Calculated properties

## SnSi3O8 (C2)
PBEsol+U results
electron band mass: 0.81 m₀

## ordered Ge0.5Si0.5O2 (P21/c)
DFT (r2SCAN) results
electron band mass: 0.31 m₀

## Pb4Sn2Ta2O13 (Imm2)
DFT (PBEsol) results
electron band mass: 0.33 m₀

## Sc2GaAlN4 (P3m1)
DFT (PBE) results
electron band mass: 0.34 m₀